First-principles data

* BiSbSeTe$_2$ in No. 166: r2SCAN+rVV10 lowest optical phonon frequency at Γ (imaginary shown as negative) 15.50 cm-1
* AuAg in I41/amd: r2SCAN meta-GGA ΔH$_f$ -0.1 eV atom⁻¹ [experimental value: Ag0.5Au0.5 (alloy, Fm-3m): formation enthalpy = -0.95 kcal/mol (solid solution)]
* LuSc2InN in P4/mmm: DFT (PBEsol) volume 18 A^3/atom
* BaMgZnGa$_2$ in No. 119, +2% uniaxial strain parallel to [110]: PBEsol+D3(BJ) volume 22 A^3/atom
* B$_4$PAs$_2$Sb in No. 160, +1% biaxial (11$\bar{2}$0) strain at constant perpendicular cell length: GFN1-xTB (tight binding) elastic strain energy 3.181 meV/atom, half-trace of the in-plane stress tensor (compression negative) 3.641 GPa
* InSn in No. 221: DFT (PBEsol) volume 26 A^3/atom
* Ga3AlP4 in P-4m2: PBEsol on HSE06 bands with spin–orbit coupling electron mobility parallel to c at room temperature 237.8 cm²/(V s), electron mobility perpendicular to the strained plane at room temperature 237.8 cm²/(V s)
* PbZrF$_6$ in No. 225: r2SCAN meta-GGA volume 22 A^3/atom